Simulation summary

* gas-phase protolysis WHCp2Cl + HCl → WCp2Cl2 + H2: transition-state theory with Eckart tunneling on ωB97M-V//ωB97X-D3(BJ) (remark: this method missed its lab check on rates) log10 of the reaction probability per collision (100 °C, high-pressure limit) -23.0, log10 of the reaction probability per collision (200 °C, high-pressure limit) -18.9, log10 of the reaction probability per collision (300 °C, high-pressure limit) -16.2, log10 of the reaction probability per collision (400 °C, high-pressure limit) -14.2
* gas-phase abstraction from the aluminum complex Al(N(CH₃)₂)3 by O, yielding Al(CH₃NCH₂)(N(CH₃)₂)2 and OH: transition-state theory with Eckart tunneling on ωB97M-V//ωB97X-D3(BJ) (remark: in ωB97M-V at 300 °C it's limited by collisions, so only an upper bound; overstated, as the saddle lies below the reactants; the pair may be trapped as a complex) log10 of the reaction probability per collision (100 °C, high-pressure limit) 0.0, log10 of the reaction probability per collision (200 °C, high-pressure limit) 0.0, log10 of the reaction probability per collision (300 °C, high-pressure limit) 0.0, log10 of the reaction probability per collision (400 °C, high-pressure limit) 0.0